Task: estimate the transition-state theory on r²SCAN+rVV10 result for the reaction [C6H6N]* + Ru(tmm)(CO)3 → [C6H6N]Ru(tmm)(CO)2* + CO (Ru(tmm)(CO)3 = tricarbonyl(trimethylenemethane)ruthenium) at a full inhibitor layer of aniline (bound by aniline → C6H6N* + H*; 3.6 per nm²), less one molecule per cell, on unpassivated (111)-oriented CoSi2 with a terminal Si-Co-Si trilayer (surface cell area 1.10 nm², p = 10 Pa) (remark: not checked against measurements; with estimated vibrations).
Answer: Arrhenius activation energy for product desorption into the gas phase at 250 °C 1.73 eV, log10 of the prefactor of desorption of the gaseous product in s⁻¹ at 250 °C 16.4 and log10(k_des/s⁻¹) of the gaseous product at 250 °C -0.3

Task: estimate the transition-state theory on rev-vdW-DF2//r²SCAN+rVV10 result for the reaction Ge-H* + MoF6 → Ge-F* + MoHF5 on H/Ge(100)-(2×1) at one H per dimer atom (surface cell area 1.28 nm², p = 10 Pa) (remark: not checked against measurements).
Answer: Arrhenius activation energy for product desorption into the gas phase at 250 °C 0.55 eV and log10(k_des/s⁻¹) of the gaseous product at 250 °C 12.2